formula	symmetry	system	theory	calculated smallest direct gap [eV]	observed
CuLaOS	P4/nmm, tetragonal	-	DFT (PBEsol)	1.534	band gap 3.1 eV (ZrCuSiAs type, direct)
CN2OSe2	P212121, orthorhombic	-	r2SCAN+D3(BJ)	1.634	-
AlSe2	P1, triclinic	cell parameters taken from GaSe2	DD-r2SCANH	2.355	-
B7N3P3As	Imm2, orthorhombic	at a pressure of 12 GPa	PBE0	1.751	-
Bi3SbS2Te4	R3m, rhombohedral	(0001) plane strained biaxially by -3.6%	MGGAC	1.349	-
palmierite-type Nb2Ba3O8	R-3m, rhombohedral	at a pressure of 1.5 GPa	MS1	5.401	-
SnHgCu2Te4	I-4, tetragonal	-	HSE06 hybrid DFT	0.328	-
Nb3TeI7	P3m1, trigonal	-	DFT-LDA	0.413	-